Compound	Case	Theory	Remark	Infrared intensity (per cell, field normal to the surface) [km/mol]
alpha-cristobalite SiO2 (101) surface carrying 4.9 × 10¹⁴ single silanols/cm²	band of the torsion of OH bonded to Si (one mode per cell) at the reacting site before the step O-HfCl3* + MeOH → O-HfCl2(OMe)* + HCl (earlier: HfCl4 binds at O-H and loses Cl as HCl), computational cell 1.6 nm² in area	DFT-PBEsol	not checked against measurements	4.6